compound & space group & system & theory & remark & result \\
\hline
amorphous InGaZnO4 of low density (5.53 g/cm³) & - & In atom (bonded to 5 O; to 6 O without the defect; 2.30 Å from the defect) at an O vacancy (charge 0; the missing O was bonded to 3 In; nearest metals In at 1.8 Å, In at 2.3 Å, In at 2.3 Å, Ga at 3.6 Å and Zn at 3.6 Å) & LAK on r2SCAN geometries & such values missed their lab check, which had only other elements; a learned potential made the glass & ¹¹⁵In NMR quadrupolar coupling parameter C_Q -235 MHz \\
gas-phase reaction Hf(MeCp)2(CH3)2 + SiH3OH → Hf(OSiH3)(MeCp)(CH3)2 + MeCpH & - & second reactant: a molecular model of a lone silanol, in its smallest model; surface modeled: silica; MeCpH: 1-methylcyclopentadiene & transition-state theory with Eckart tunneling on r2SCAN-D4//ωB97X-D3(BJ) & not checked against measurements; part of the path wasn't followed, so the barrier may be higher & log10(k$_{∞}$/cm³ molecule⁻¹ s⁻¹) at 100 °C -21.1; log10(k$_{∞}$/cm³ molecule⁻¹ s⁻¹) at 200 °C -19.9; log10(k$_{∞}$/cm³ molecule⁻¹ s⁻¹) at 300 °C -19.1; log10(k$_{∞}$/cm³ molecule⁻¹ s⁻¹) at 400 °C -18.5 \\
interstitial O near the interface of amorphous Al2O3 on amorphous InGaZnO4 & - & 0.5 Å into the amorphous InGaZnO4 from interface 1, bonded to 1 O at charge +2, bonded to 2 Ga + 1 Zn at charge -2 & HISS & one site in one model; a metastable level in HSE06; includes a wider rearrangement of the stack; the defect moves or rebonds away from this site; not converged with the cell's size; the same calculation in HSE06 missed its lab check & Fermi level above the amorphous InGaZnO$_{4}$ VBM at which charge states +1 and -2 have equal formation energy 1.96 eV; Fermi level above the amorphous InGaZnO$_{4}$ VBM at which charge states -1 and -2 have equal formation energy 1.65 eV \\
surface reaction AlH_ad → Al_ad + H_ad on the Al termination of RuAl(100) & - & - & harmonic transition-state theory on optB88-vdW//rev-vdW-DF2 & the same calculation in rev-vdW-DF2 missed its lab check on barriers & base-10 logarithm of the forward reaction rate constant in s⁻¹ at 200 °C 6.2; base-10 logarithm of the forward reaction rate constant in s⁻¹ at 300 °C 7.3; base-10 logarithm of the forward reaction rate constant in s⁻¹ at 400 °C 8.1; common logarithm of the rate constant of the back reaction in s⁻¹ per site, at 300 °C and unit coverages 9.9 \\
Mo(110) (clean surface) & - & reaction [C4H7O]* + Mo(CO)6 → [C4H7O]Mo(CO)5* + CO at a full inhibitor layer of butanal (bound by butanal → C4H7O* + ½ H2; 5.9 per nm²), less one molecule per cell,, surface cell area 1.54 nm² & rev-vdW-DF2//r2SCAN+rVV10 & not checked against measurements & adsorbed-product state energy with respect to the isolated reactants 2.24 eV \\
TiSi$_{2}$ & Fddd, #70 & $\mathrm{W_{Si}}$, axes labelled so that c > b > a & r2SCAN meta-GGA & - & point-defect relaxation volume from a 192-site supercell calculation 5.7 Å³; d$_{min}$(defect–Ti) 2.58 angstrom; displacement of the W defect atom from its site center 0.23 angstrom; Q$_{Bader}$(W), defect atom -0.28 e \\
gaseous VH2 & - & name: vanadium dihydride & B2GP-PLYP-D3(BJ)//ωB97X-D3(BJ) & not checked against measurements & first vertical ionization energy 8.31 eV; vertical electron affinity 0.48 eV; EA (adiabatic) 0.66 eV; VDE of the anion 0.92 eV \\
NiLuP & P6$_{3}$/mmc, #194 & at the r2SCAN equilibrium geometry & r2SCAN + spin-orbit coupling + Boltzmann transport with a constant mean free path & the same calculation in r2SCAN missed its lab check & initial slope dρ_H/dB of the ordinary Hall resistivity for B ∥ a at 295 K (negative if electron-like) -1.92 ×10⁻¹⁰ m³/C; low-field ordinary Hall coefficient R$_{H}$ at 295 K for B ∥ c 7.84 ×10⁻¹⁰ m³/C; ordinary Hall coefficient R$_{0}$ in the weak-field limit at 295 K, averaged over directions (negative for electron-like carriers) 1.34 ×10⁻¹⁰ m³/C \\
an isolated pair of neutral Mo and Tl atoms & - & lowest electronic state found, head-on collision, by centre-of-mass energy & scalar-relativistic r2SCAN & not checked against measurements & r$_{min}$(E = 300 eV) 0.988 angstrom; r$_{min}$(E = 1000 eV) 0.742 angstrom; r$_{min}$(E = 3000 eV) 0.542 angstrom \\
Cu(111) (clean surface) & - & reaction RuCp2 → C10H9Ru* + H* (by C-H scission; RuCp2 = bis(cyclopentadienyl)ruthenium) at a full inhibitor layer of 3-hexyne (bound by hexyne → C6H9* + ½ H2; 2.7 per nm²), cell footprint 1.48 nm², gas pressure set to 10 Pa & transition-state theory on r2SCAN+rVV10 & not checked against measurements; an unconfirmed saddle; the inhibitors move aside, over an unknown barrier; with estimated vibrations & Arrhenius activation energy of the reaction from the adsorbed state at 250 °C 1.76 eV; log10 of the prefactor of the reaction from the adsorbed state in s⁻¹ at 250 °C 12.7; log10(k/s⁻¹) from the adsorbed state at 250 °C -4.3; log10 k$_{r}$ (reverse reaction, k$_{r}$ in s⁻¹) at 250 °C 3.8; decadic logarithm of the reaction probability per incident molecule at 250 °C -15.8 \\
gaseous BFI & - & name: fluoroiodoboron & PBE0-D3(BJ)//ωB97X-D3(BJ) & not checked against measurements & first vertical ionization energy 8.84 eV; vertical electron affinity 0.88 eV; EA (adiabatic) 1.76 eV; VDE of the anion 3.00 eV \\
HCl adsorbed on the Co/Si-terminated CoSi$_{2}$(110) surface & - & - & rev-vdW-DF2 & - & ΔE$_{ZPE}$ upon adsorption 0.04 eV; sum of net atomic Bader charges over the adsorbate 0.03 e; work function change upon adsorption at one adsorbate per 1.21 nm² -0.36 eV; highest adsorbate normal-mode frequency (harmonic approximation) 2738 cm-1 \\
first transition state (TS1) along the pathway by which NH$_{3}$ breaks the Si–O bond of Si(OSiH$_{3}$)$_{3}$-OH (a cluster representing SiO$_{2}$) in water & - & 3 further explicit waters, etchant at 1 mol/L, associative path; at this point: Si-N forms & ωB97M-V/SMD//B3LYP-D4 & - & Wiberg bond order (WBO) of the silicon–oxygen bond to the leaving group 0.76; intrinsic atomic orbital (IAO) charge on the Si center 1.90 e; IAO partial charge of the leaving oxygen atom -0.89 e; Wiberg index for the partially formed Si-N bond 0.15 \\
vacancy-compensated Ga-doped Pca2₁ Hf$_{0.5}$Zr$_{0.5}$O$_{2}$, Ga on 6.25% of cation sites and vacancies on 1.56% of O sites & - & (111) film, equibiaxial strain +2%, one SQS realization, cell contents Hf$_{15}$Zr$_{15}$Ga$_{2}$O$_{63}$ & r2SCAN+rVV10 & not checked against measurements & cell length a 5.295 angstrom; lattice parameter b 5.059 angstrom; c-axis length 5.086 angstrom \\
H-terminated Si(111) with one H per top-layer Si atom & - & etch step (*Si)SiH(OH)2 + HF(g) + H2O(g) → *SiH + H2O(g) + SiHF(OH)2(g) (HF breaking the last Si-Si back bond, with H2O as the proton's relay), 1.15 nm² supercell & ωB97M-V//r2SCAN+rVV10 & r2SCAN+rVV10 missed its lab check on barriers; a lower path may exist & energy barrier from the adsorbed state 1.84 eV; transition-state energy relative to the separated reactants 0.88 eV; reverse barrier from the adsorbed products 2.79 eV \\
am-Ga$_{2}$O$_{3}$ & - & Ga atom (bonded to 5 O; to 6 O without the defect; 2.22 Å from the defect) at an O vacancy holding one H (charge +1; as H on metal; the missing O was bonded to 4 Ga; nearest metals Ga at 1.8 Å, Ga at 2.1 Å, Ga at 2.2 Å, Ga at 2.3 Å and Ga at 3.4 Å) & LAK on r2SCAN geometries & such values missed their lab check; a learned potential made the glass & ⁷¹Ga quadrupole coupling C_Q (eQV_zz/h) -17.8 MHz \\
gas-phase dissociation SnMe3(SiMe3)⁺ → SnMe2(SiMe3) + CH3⁺ & - & - & ωB97M-V//ωB97X-D3(BJ) & not checked against measurements & dissociation energy D_0 5.02 eV \\
OH-terminated amorphous Al$_{2}$O$_{3}$ (7.2 OH nm⁻²) & - & reaction C4H7O2* + H* → C3H8 + CO2* at a full inhibitor layer of butanoic acid (bound by nPrCOOH + OH* → C4H7O2* + H2O; 4.5 per nm²), surface cell area 1.11 nm² & transition-state theory on rev-vdW-DF2//r2SCAN+rVV10 & r2SCAN+rVV10 missed its lab check on layers' densities and losses; a product that is written as adsorbed lies loose; one patch of a glass that a learned potential made; other bonds change too; the loss may only thin the layer; the slab has a lower form; with estimated vibrations & common logarithm of the net per-site reaction rate in s⁻¹ at 150 °C, competition from other reactions ignored -14.8; common logarithm of the net per-site reaction rate in s⁻¹ at 250 °C, competition from other reactions ignored -9.5; common logarithm of the net per-site reaction rate in s⁻¹ at 350 °C, competition from other reactions ignored -5.8; common logarithm of the net per-site reaction rate in s⁻¹ at 450 °C, competition from other reactions ignored -3.2 \\
monoclinic HfO$_{2}$ & P2$_{1}$/c, #14 & $\mathrm{P_{O}}$, at the O site with 3 Hf neighbors (average distance 2.08 Å), spin moment 1 μB in the +2 charge state and 0 μB in the +1 charge state, with the +1 charge state in a metastable structure & DD-r2SCAN & it has rearranged away from the named sites; one charge is never the lowest (negative U); the host also self-traps holes; such values missed their lab check & photoluminescence linewidth at 0 K for recombination of a valence-band hole with the defect in charge state +1 0.51 eV \\
wurtzite-structure GaN with 16.7% of its cation sites occupied by In & - & (0001) film, equibiaxial strain +2%, one SQS realization, cell contents Ga$_{40}$In$_{8}$N$_{48}$ & DFT (PBEsol) & not checked against measurements & cell length a 3.306 angstrom; c-axis length 5.214 angstrom \\
CH$_{3}$OH* dissociation into CH$_{3}$* and OH* on the Ni/Si-terminated NiSi(111) surface & - & - & harmonic transition-state theory on RPBE//rev-vdW-DF2 & - & base-10 logarithm of the forward reaction rate constant in s⁻¹ at 200 °C 7.1; base-10 logarithm of the forward reaction rate constant in s⁻¹ at 300 °C 8.4; base-10 logarithm of the forward reaction rate constant in s⁻¹ at 400 °C 9.3; common logarithm of the rate constant of the back reaction in s⁻¹ per site, at 300 °C and unit coverages -12.9; common logarithm of the reaction probability per molecule striking the surface from the gas at 300 °C -6.5 \\
diamond-cubic Si (Fd-3m) with 3.12% of its atoms replaced by Tl (1.5×10²¹ cm⁻³) & - & neutral dopants arranged periodically, cell fixed to the undoped r2SCAN cell & r2SCAN meta-GGA & the same calculation in HSE06 missed its lab check & spin-orbit correction to the optical mass of the rigid-band host at equal hole concentration 1 % \\
a free-standing (111) film of 2 cation layers cut from polar orthorhombic (Pca21) Hf0.5Zr0.5O2 & - & polar axis c, Hf and Zr in alternate planes, with 4 H2O taken up on each face per 45 Å² cell & one-shot HSE06 on r2SCAN+rVV10 orbitals and geometries & not checked against measurements; some molecules are loosely bound and turn easily; sensitive to the arrangement of H; the k-mesh can miss a band edge & ionisation energy of the positively polarised face 6.51 eV; IP on the negative side of the polarization 6.81 eV; E$_{ea}$ (positively polarised face) 0.73 eV; electron affinity χ of the negatively poled surface 1.03 eV; theoretical electronic band gap (counting any surface states) 5.78 eV \\
CdS & P63mc & I2 stacking fault on (0001) & LDA on r2SCAN geometries & - & fault energy per unit area 4.6 mJ/m² \\